Task: estimate the LDA result for WHfS₂Te₂ (P3̄m1) (remark: doubtful: it includes the strain energy of another functional's geometry).
Answer: enthalpy of formation -0.7 eV atom⁻¹

Q: What does PBEsol give for MgSnSb₂O₈ (C2/m)?
A: The volume is 14 Å3/atom.